Computed values

## cubic CrSi (001) (space group P213), 11.4 Å thin film
PBE+rVV10L results
remark: doubtful
E_vac − EF: 4.5 eV
experiment: CrSi (P213): work function 3.47 eV (298 K)

## dhcp Al (0001) (space group P63/mmc), 4.7 Å thin film
DFT (PBEsol) results
E_vac − EF: 4.2 eV
experiment: Al (Fm-3m): work function 4.24 eV (298 K, contact potential difference)

## HfC, slab cut parallel to the (001) plane, thickness ≈ 12 Å, Zr substituted for the outermost Hf
DFT (PBEsol) results
E_vac − EF: 4.1 eV

## tetragonal Th2Al (101) (space group I4/mcm), 11.2 Å thin film
r2SCAN+SOC results
E_vac − EF: 3.2 eV

## ZrTa2C3 (space group P21/m), (100) surface, 11.1 Å film
DFT (PBEsol) results
E_vac − EF: 3.5 eV

## orthorhombic Ca2CuO3 (001) (space group Immm), 18.1 Å thin film
r2SCAN+D3(BJ) results
E_vac − EF: 2.7 eV

## PtNiAl2 (space group Pmn21), (100) surface, 8.3 Å film
PBE+rVV10L results
E_vac − EF: 4.8 eV

## tetragonal SrCu2Sb2 (100) (space group P4/nmm), 6.8 Å thin film
DFT (r2SCAN) results
E_vac − EF: 4.2 eV

## Mo2Ga5 (space group P4/mbm), (100) surface, 9.1 Å film
DFT (PBE) results
E_vac − EF: 4.4 eV

## orthorhombic TiW2 (100) (space group Fmmm), 6.3 Å thin film
DFT (PBEsol) results
E_vac − EF: 4.0 eV

## B2 NiMn (space group Pm-3m), (110) surface, 12.2 Å film
DFT (PBEsol) results
E_vac − EF: 4.7 eV

## rhombohedral TiPS3 (space group R-3), nanosheet, layer count 1
PBE+D3(BJ) results
E_vac − EF: 4.2 eV

## monoclinic TaSn3Se8 (space group P2/m), nanosheet, number of layers: 2
PBE+D3(BJ) results
E_vac − EF: 5.3 eV

## Ni2TlS2 (space group I4/mmm), (100) surface, 7.4 Å film
DFT (PBE) results
E_vac − EF: 4.6 eV

## trigonal Si2CGe (11-20) (space group P3m1), 5.2 Å thin film
DFT (r2SCAN) results
E_vac − EF: 4.7 eV

## Mn3Ga (space group P63/mmc), (0001) surface, 6.1 Å film
DFT (LDA) results
E_vac − EF: 5.1 eV

## hexagonal IrCu (11-20) (space group P-6m2), 6.6 Å thin film
WC results
E_vac − EF: 4.8 eV

## NiAs-type CrSb (11-20), 4.0 Å thin film
DFT (PBE) results
E_vac − EF: 5.1 eV

## rhombohedral ScSbSe2Te (space group R3m), nanosheet, number of layers: 3
DFT (LDA) results
remark: doubtful
E_vac − EF: 4.0 eV

## monoclinic Ta2W2Mo (010) (space group Cm), 9.0 Å thin film
DFT (PBEsol) results
E_vac − EF: 4.8 eV

## α-Zr (11-20) (space group P63/mmc), 8.0 Å thin film
DFT (PBEsol) results
E_vac − EF: 3.2 eV
experiment: Zr (α, P63/mmc): work function 4.05 eV

## CrAs (space group Pnma), (100) surface, 8.4 Å film
DFT (r2SCAN) results
remark: doubtful: the cells may differ in a second way, such as a distortion that only some of them made, so their differences needn't come from the stated change
E_vac − EF: 5.4 eV

## MoN (space group P63/mmc), (10-10) surface, 7.4 Å film
DFT (PBEsol) results
E_vac − EF: 4.8 eV
experiment: MoN (phase not stated): work function 5.33 eV (capacitor top electrode material)

## hexagonal Li2Pt (11-20) (space group P6/mmm), 6.3 Å thin film
DFT (PBE) results
E_vac − EF: 3.7 eV